HfZrZnN (space group Cmcm)
functional: DFT-r2SCAN
formation enthalpy: -1.1 eV atom⁻¹

AgIrTe₄ (space group P2/m)
functional: r2SCAN+rVV10
formation enthalpy: -0.2 eV atom⁻¹

NaNb₃O₈ (space group P2₁/m), spin polarisation off
functional: DFT-r2SCAN
formation enthalpy: -2.7 eV atom⁻¹

LaMo5O8 (space group P21/c)
functional: DFT-HSE06
formation enthalpy: -2.1 eV atom⁻¹

Y4AsTe3 (space group Cmmm)
functional: r2SCAN+rVV10
formation enthalpy: -1.7 eV atom⁻¹

HfN (space group P6₃/mmc), spin polarisation off
functional: DFT-r2SCAN
formation enthalpy: -1.8 eV atom⁻¹
measured: HfN (B1, Fm-3m): formation enthalpy -88.2 kcal/mol, or -1.91 eV/atom (298 K)

MgSO₄ (space group Cmcm), spin polarisation off
functional: DFT-r2SCAN
formation enthalpy: -2.1 eV atom⁻¹
measured: MgSO4 (Cmcm): formation enthalpy -1284.9 kJ/mol, or -2.2195 eV/atom (298 K)

Ti₂₄Al₈C₁₆O (space group P-6m2), spin polarisation off
functional: DFT-r2SCAN
formation enthalpy: -0.9 eV atom⁻¹

InSnO₂ (space group R-3m)
functional: DFT-r2SCAN
formation enthalpy: -1.4 eV atom⁻¹

Bi16HfSn15O56 (space group R-3)
functional: DFT-r2SCAN
formation enthalpy: -1.7 eV atom⁻¹

TiNbN2 (space group Pmmn)
functional: DFT-r2SCAN
formation enthalpy: -1.6 eV atom⁻¹

Zr₂GaSb₃ (space group P-4m2)
functional: DFT-PBEsol
formation enthalpy: -0.7 eV atom⁻¹